Calculations on a substitutional Mg impurity at the Sc site (MgSc) in tetragonal SbScSr [No. 129] (1 out of 8) with HSE yield an electronic density of states near the Fermi level (within about 0.4 eV) of 0.602 states/eV per atom. Calculations on a 2D sheet of rhombohedral Cl6Cu2Sn [No. 148] (layer count 2) with MGGAC (remark: doubtful: the run may have ended in a false, metastable or unconverged electronic or spin state) yield a calculated band gap Eg of 1.4 eV. With SevenNet-0 (machine-learned potential), we obtain for a neutral Tl vacancy defect (VTl) in trigonal F6GaLiTl2 [No. 164] (30-atom host supercell, chemical potentials taken from the elemental phases) a ΔEf of 1.8 eV. Calculations on the (101) facet of tetragonal GeTa2 [No. 140] (slab thickness = 4.0 Å) with HSE yield an electronic density of states near the Fermi level (within about 0.2 eV) of 0.564 states/eV per atom. With PBEsol+DMFT, we obtain for orthorhombic Fe3V [No. 69] a highest long-lived on-site d-electron moment in the paramagnetic (PM) phase of 1.555 μB, a largest instantaneous d-shell magnetic moment of 2.267 μB and a ratio of the quasiparticle effective mass to the band mass of 3.154. Calculations on the (110) facet of monoclinic CoTeY3 [No. 11] (slab thickness = 10.4 Å) with vdW-DF2 yield a calculated band gap Eg of 0.0 eV. With r²SCAN+D3(BJ), we obtain for a 2D sheet of monoclinic ordered GaSe0.5S0.5 [No. 6] (layer count 2) (remark: doubtful) a directional harmonic mean hole mass ⟨1/mh*⟩⁻¹ of 4.105 m_0. With HSE, we obtain for hexagonal AlCuZr [No. 189] a calculated band gap Eg of 0.0 eV. Calculations on monoclinic MoS3W [No. 6] with SevenNet-l3i5 (machine-learned potential) yield an aggregate shear-wave velocity VS of 2.328 km s⁻¹ and a ΘD (elastic) of 303.6 K. With DFT-LDA, we obtain for monoclinic Nb2S2Te [No. 8] (remark: doubtful: it includes the strain energy of another functional's geometry) an alloy formation enthalpy from the C2/m parent compounds Nb2Te3 and Nb2S3 of 70.89 meV atom⁻¹. With r²SCAN+SOC, we obtain for a neutral N vacancy defect (VN) (next to 2 Ta and 2 Zr) in orthorhombic N4Ta2Zr [No. 63] (42-atom host supercell, chemical potentials taken from the elemental phases) (remark: doubtful: it includes the strain energy of another functional's geometry) a ΔEf of 3.1 eV. With r²SCAN+rVV10, we obtain for trigonal I6Mg2Mn [No. 162] (remark: doubtful) an average electron effective mass of 1.36 m_0. With GGA-PBEsol, we obtain for triclinic Mo9Ta2 [No. 2] an electronic density of states near the Fermi level (within about 0.4 eV) of 0.509 states/eV per atom. Calculations on monoclinic Ag4Cu2FePd2 [No. 8] with MACE-MPA-0 (machine-learned potential) yield an aggregate shear-wave velocity VS of 1.966 km s⁻¹ and a ΘD (elastic) of 263.6 K. With HSE, we obtain for the (10-10) facet of hexagonal CrRh5 [No. 189] (slab thickness = 12.0 Å) an electronic density of states near the Fermi level (within about 0.2 eV) of 0.802 states/eV per atom. Calculations on a substitutional Ge impurity at the Ni site (GeNi) in Cu3Au-type MnNi3 (1 out of 24) with HSE yield an electronic density of states near the Fermi level (within about 0.4 eV) of 0.231 states/eV per atom, a DOS spin polarization near EF of -6.45 % and a largest atomic spin magnetic moment of 3.969 μB.